First-principles data

amorphous HfO2 with 6.7 OH per nm², Cl atom (bonded to Si, and to Hf of the surface; one of 2 alike) of intact adsorbed SiMeCl3, coverage 0.84 per nm² by r²SCAN ΔSCF on r²SCAN+rVV10 geometries (remark: its lab check passed, but had no case like this; one small patch, and a learned potential made the glass; at best metastable, as a reacted form is lower; a bond of the surface opens) -> BE(Cl 2p3/2) relative to E_vac of the surface prior to adsorption (single-line experimental calibration) 203.38 eV
bare non-crystalline Al2O3, Cl atom (bonded to Al, and to Al of the surface; Cl-Al 2.61 Å, Cl-surface Al 2.18 Å) of intact adsorbed AlCl3, adsorption density 0.90 nm⁻² by HSE06 ΔSCF on r²SCAN+rVV10 geometries (remark: its lab check passed, but had no case like this; one small patch, and a learned potential made the glass; partly dissociated, with a bond stretched by over 18%; a bond of the surface opens) -> BE(Cl 2p3/2) relative to E_vac of the surface prior to adsorption (single-line experimental calibration) 205.50 eV